DFT results

The Ga_Hf-H_i associate in ZrHfO4 (Pc) (polar orthorhombic phase, alternating Hf/Zr (001) layers, charge state 0) was studied in r2SCAN, where its Bader charge of Zr (one atom 3.3 Å from the defect's centre) equals 2.68 e, its Bader charge of Hf (one atom 3.4 Å from the defect's centre) equals 2.67 e, its Bader charge of Zr (one atom 3.4 Å from the defect's centre) equals 2.65 e, its Bader charge of O (one atom 3.6 Å from the defect's centre) equals -1.33 e, its Bader charge of O (one atom 3.8 Å from the defect's centre) equals -1.35 e and its Bader charge of Zr (one atom 4.2 Å from the defect's centre) equals 2.68 e.

Within r2SCAN on r2SCAN+rVV10 geometries, a surface Zr atom (bonded to 6 O, and to Cl of the adsorbate; 1.5 Å below the adsorbate-free surface's top heavy atom) beside intact adsorbed MoO2Cl2 on hydroxyl-covered monoclinic ZrO2(-111) with a bridging OH density of 4.5 × 10¹⁴ cm⁻² (areal coverage of 0.75 per square nanometer) (remark: a bond of the surface opens) is found to have a Bader charge of Zr (ground state) of 2.64 e and a Bader charge of Zr (with the core hole, counting its charge) of 2.68 e.

A Zr atom (in C11H24N3Zr; bonded to 3 N and 5 C, and to O of the surface) of reacted ZrCp(NMe2)3 (turned into C11H24N3Zr (with H from the slab, on O)) on (101) surface of α-cristobalite SiO2 with a single-silanol density of 4.9 nm⁻² (areal coverage of 0.61 per square nanometer) was studied in r2SCAN on r2SCAN+rVV10 geometries (remark: other products may be lower), where its Bader charge of Zr (ground state) equals 2.37 e, its Bader charge of Zr (with the core hole, counting its charge) equals 2.27 e and its adsorbate's gain of Bader electrons with the core hole (which overstates the charge transfer) equals 0.18.

Within r2SCAN, Zr replacing Cu at the coherent twin interface with (111) twin plane in Cu (Fm-3m) is found to have a Bader charge of Zr (on the site nearest the fault plane) of 1.52 e, a distance from Zr to its nearest atom (on the site nearest the fault plane) of 2.62 Å, a Bader charge of Zr (far from the fault) of 1.51 e, a distance from Zr to its nearest atom (far from the fault) of 2.618 Å and a relaxation volume (far from the fault) of 11.9 Å³.